Within DFT-r2SCAN, manganese substituting for Si at the Σ5 (310)[001] symmetric tilt grain boundary in fluorite CoSi2 (1.12 at/nm² of solute) (remark: a lower structure may exist) is found to have a nearest-neighbor Mn-Co distance (shortest) of 2.43 Å, a nearest-neighbor Mn-Si distance (shortest) of 2.45 Å, a Q_Bader of solute Mn of 0.76 e, an expansion normal to the boundary relative to the clean boundary of -0.02 Å and a magnetic moment of the Mn solute of 3.65 Bohr magnetons.